Simulation summary

## SrNiS2O (Cmcm)
PBEsol+DMFT results
largest long-lived d-shell local moment in the paramagnetic state: 1.356 μB
max. d-shell μ_inst: 1.614 μB

## SrPdF5 (C2/c)
PBEsol+DMFT results
largest long-lived d-shell local moment in the paramagnetic state: 0.878 μB
max. d-shell μ_inst: 1.155 μB

## CaRuAsF (P4/nmm)
PBEsol+DMFT results
largest long-lived d-shell local moment in the paramagnetic state: 0.090 μB
max. d-shell μ_inst: 1.444 μB
m*/m_band: 1.153

## MgLaPd2Ge2, (10-10) slab, approximately 8 Å thick, indexed in the ordered unit cell, with Ag on the outermost Pd sites
PBEsol+DMFT results
largest long-lived d-shell local moment in the paramagnetic state: 0.025 μB
max. d-shell μ_inst: 0.711 μB
m*/m_band: 1.003

## Ir3Co2 (R-3m)
PBEsol+DMFT results
largest long-lived d-shell local moment in the paramagnetic state: 0.713 μB
max. d-shell μ_inst: 1.618 μB
m*/m_band: 1.737

## Ti5Se4 (I4/m), point defect Pt_Ti (12-fold site), site fraction 1/15
PBEsol+DMFT results
largest long-lived d-shell local moment in the paramagnetic state: 0.239 μB
max. d-shell μ_inst: 1.641 μB

## CrFeCo2 (P4/mmm), neutral point defect V_Fe, 32-atom host supercell
PBEsol+DMFT results
remark: doubtful: the result may owe much to the strain of another method's geometry
largest long-lived d-shell local moment in the paramagnetic state: 2.404 μB
max. d-shell μ_inst: 2.804 μB

## Fe8Ga (I4/mmm), (110) surface plane, 11.9 Å thick layer
PBEsol+DMFT results
largest long-lived d-shell local moment in the paramagnetic state: 2.437 μB
max. d-shell μ_inst: 2.700 μB

## Ti6CO2 (P-31m), point defect N_O, site fraction 1/6
PBEsol+DMFT results
largest long-lived d-shell local moment in the paramagnetic state: 0.149 μB
max. d-shell μ_inst: 1.590 μB

## YFe2Ga2C (P4/mmm)
PBEsol+DMFT results
largest long-lived d-shell local moment in the paramagnetic state: 0.458 μB
max. d-shell μ_inst: 1.789 μB

## HfTiCu, (110) film, about 11 Å thick
PBEsol+DMFT results
largest long-lived d-shell local moment in the paramagnetic state: 0.527 μB
max. d-shell μ_inst: 1.750 μB
m*/m_band: 1.190

## MnCr2Se4 (P-1), neutral H interstitial, 28-atom cell
PBEsol+DMFT results
largest long-lived d-shell local moment in the paramagnetic state: 4.557 μB
max. d-shell μ_inst: 4.610 μB

## CoCN2 (P63/mmc), neutral point defect V_Co, 32-atom host supercell
PBEsol+DMFT results
largest long-lived d-shell local moment in the paramagnetic state: 0.377 μB
max. d-shell μ_inst: 1.355 μB

## D019 MoCo3, point defect Ti_Mo, site fraction 1/6
PBEsol+DMFT results
largest long-lived d-shell local moment in the paramagnetic state: 0.230 μB
max. d-shell μ_inst: 1.763 μB

## VCoPtPd (I-4m2)
PBEsol+DMFT results
largest long-lived d-shell local moment in the paramagnetic state: 0.709 μB
max. d-shell μ_inst: 1.981 μB

## Ti4CSb2 (I4/mmm), (001) surface plane, 7.0 Å thick layer
PBEsol+DMFT results
largest long-lived d-shell local moment in the paramagnetic state: 0.344 μB
max. d-shell μ_inst: 1.662 μB
m*/m_band: 1.311